Calculated properties

Crystal  Symmetry  Case  Method  Remark  Result
2H-aluminum nitride  -  S_N-B_Al pair, charge 0, spin 1/2, about Cs symmetry, nucleus: Al with 4 N at 1.87 to 1.93 Å, 3.09 Å from the atom with the most spin, mean of 2 alike  DD-PBE0 on HSE06 geometries  this charge is never the stable one  atomic spin population (Voronoi partitioning) 0.013 electrons
zinc-blende GaP  F-43m  Nb on Ga's site, charge +1, spin 1/2, about D2d symmetry, nucleus: P with 4 Ga at 2.35 to 2.36 Å, 5.96 Å from the atom with the most spin, mean of 8 alike  r2SCAN on HSE06 geometries  -  atomic spin population (Voronoi partitioning) 0.003 electrons
diamond cubic Si  Fd-3m  Au on Si's site next to interstitial Cr, charge 0, spin 3/2, about C3v symmetry, nucleus: Si with 4 Si at 2.36 Å, 6.07 Å from the atom with the most spin, mean of 6 alike  PBEsol on HSE06 geometries  may be spin-contaminated; sensitive to the k-mesh  atomic spin population (Voronoi partitioning) -0.014 electrons
monoclinic hafnium oxide  P21/c  Nb_Hf-C_O pair, charge -2, spin 1/2, on the O site with 4 Hf at a mean 2.20 Å, about C1 symmetry, nucleus: Nb with 1 C at 1.99 Å and 6 O at 2.10 to 2.36 Å, part of the defect and with the most spin  DD-PBE0 on HSE06 geometries  -  atomic spin population (Voronoi partitioning) 0.744 electrons
4H-silicon carbide  P63mc  interstitial C paired with a vanadium dopant on a Si site, 4H polytype, charge +1, spin 1, on the quasi-cubic site of Si, about C3v symmetry, nucleus: V with 5 C at 1.75 to 2.24 Å and 3 Si at 2.58 Å, part of the defect and with the most spin  HSE  the ground state is unsure  atomic spin population (Voronoi partitioning) 0.984 electrons; Ns↑ − Ns↓ in the atom's PAW sphere 0.006 electrons; Np↑ − Np↓ in the atom's PAW sphere 0.007 electrons; d contribution to the site's PAW-sphere spin magnetisation 0.994 electrons
monoclinic zirconia  -  Ta_Zr-Cl_O pair, charge -1, spin 1/2, on the O site with 3 Zr at a mean 2.09 Å, about C1 symmetry, nucleus: Ta with 6 O at 2.09 to 2.32 Å and 1 Cl at 2.39 Å, part of the defect and with the most spin  HSE  this charge is never the stable one  atomic spin population (Voronoi partitioning) 0.712 electrons; Ns↑ − Ns↓ in the atom's PAW sphere 0.074 electrons; Np↑ − Np↓ in the atom's PAW sphere 0.001 electrons; d contribution to the site's PAW-sphere spin magnetisation 0.675 electrons
hexagonal lanthanum oxide  P-3m1  V_O-Y_La pair, charge -1, spin 1/2, on the O site with 6 La at a mean 2.73 Å, about C1 symmetry, nucleus: La with 7 O at 2.31 to 2.76 Å, 6.74 Å from the atom with the most spin  PBEsol on HSE06 geometries  this charge is never the stable one; the defect's images may have set the spin's place  atomic spin population (Voronoi partitioning) 0.009 electrons
α-quartz SiO2  P3221  Hf on Si's site next to P on Si's site, charge 0, spin 1/2, about C1 symmetry, nucleus: Hf with 5 O at 1.91 to 2.82 Å, part of the defect, 3.17 Å from the atom with the most spin  PBEsol on HSE06 geometries  this charge is never the stable one  atomic spin population (Voronoi partitioning) 0.003 electrons
zinc-blende Si0.5Ge0.5  F-43m  Se_Si center, an ordered alloy, charge +1, spin 1/2, about Td symmetry, nucleus: Si with 4 Ge at 2.40 Å, 5.92 Å from the atom with the most spin, mean of 12 alike  DD-PBE0 on HSE06 geometries  -  atomic spin population (Voronoi partitioning) 0.008 electrons
diamond-cubic germanium  Fd-3m  H_i-Si_Ge pair, at the measured lattice, charge 0, spin 1/2, about C3v symmetry, nucleus: Ge with 4 Ge at 2.43 to 2.45 Å, 3.71 Å from the atom with the most spin, mean of 3 alike  PBEsol on HSE06 geometries  this charge is never the stable one; probably depends on the cell's size  atomic spin population (Voronoi partitioning) 0.010 electrons
α-alumina  R-3c  Cd_Al center, charge +1, spin 1, about C3 symmetry, nucleus: Cd with 6 O at 2.04 to 2.15 Å, part of the defect, 2.15 Å from the atom with the most spin  r2SCAN on HSE06 geometries  -  atomic spin population (Voronoi partitioning) 0.243 electrons
rutile tin dioxide  -  Zn_Sn-Zn_Sn pair, charge -3, spin 1/2, about Cs symmetry, nucleus: Sn with 6 O at 2.00 to 2.08 Å, 4.66 Å from the atom with the most spin  DD-PBE0 on HSE06 geometries  -  atomic spin population (Voronoi partitioning) -0.001 electrons
HfSiO4  I41/amd  Fe on Hf's site, charge +1, spin 7/2, about C1 symmetry, nucleus: Hf with 8 O at 2.06 to 2.30 Å, 3.84 Å from the atom with the most spin  PBEsol on HSE06 geometries  not a gapped ground state in this method  atomic spin population (Voronoi partitioning) -0.006 electrons
zircon (ZrSiO4)  -  H_i-La_Zr pair, charge +1, spin 1/2, about C1 symmetry, nucleus: Si with 4 O at 1.61 to 1.67 Å, 2.99 Å from the atom with the most spin  DD-PBE0 on HSE06 geometries  this charge is never the stable one  atomic spin population (Voronoi partitioning) -0.005 electrons
carbon  Fd-3m  V_C-Si_C pair, charge -1, spin 1/2, about C2h symmetry, nucleus: Si with 6 C at 1.95 to 1.98 Å, part of the defect, 1.98 Å from the atom with the most spin  DD-PBE0 on HSE06 geometries  -  atomic spin population (Voronoi partitioning) 0.021 electrons
ordered Hf0.5Zr0.5O2  Pc  W_Hf-Al_Hf pair, polar orthorhombic phase, Hf and Zr in alternate (001) planes, charge -2, spin 3/2, about C1 symmetry, nucleus: Zr with 7 O at 2.05 to 2.29 Å, 3.42 Å from the atom with the most spin  DD-PBE0 on HSE06 geometries  -  atomic spin population (Voronoi partitioning) 0.014 electrons
cubic yttrium oxide  -  H_i-F_O pair, charge -1, spin 1/2, about C1 symmetry, nucleus: Y with 6 O at 2.25 to 2.37 Å, 3.74 Å from the atom with the most spin  DD-PBE0 on HSE06 geometries  -  atomic spin population (Voronoi partitioning) 0.129 electrons
beta-silicon nitride  -  Rh_Si center, charge -1, spin 1, about C1 symmetry, nucleus: Si with 4 N at 1.66 to 1.76 Å, 2.91 Å from the atom with the most spin  PBEsol on HSE06 geometries  -  atomic spin population (Voronoi partitioning) 0.022 electrons
cubic boron nitride  -  copper incorporated on the boron sublattice, charge -1, spin 1/2, about Cs symmetry, nucleus: Cu with 4 N at 1.81 to 1.82 Å, part of the defect and with the most spin  r2SCAN on HSE06 geometries  -  atomic spin population (Voronoi partitioning) 0.517 electrons